[r2SCAN+rVV10] bare AlN(10-10), W atom (in C6O5W; bonded to 6 C, and to Al of the surface) of reacted W(CO)6 (split into C6O5W (on Al and N) and O (on Al)), coverage 1.08 per nm² (remark: other products may be lower): W-C bond length (min) = 1.93 angstrom, W-C bond length (max) = 2.23 angstrom, d(W–Al_surf) = 3.02 angstrom, perpendicular height above the outermost heavy atom of the adsorbate-free substrate = 2.9 angstrom